DFT results

When the Ru-Au-Zn compound RuAuZn₂ (Fm3̄m) is calculated with DFT (PBEsol), the cell volume per atom is 14.0 Å³ per atom.
When LaPdPb (P63mc) is calculated with optPBE-vdW, the cell volume per atom is 26.1 Å³ per atom.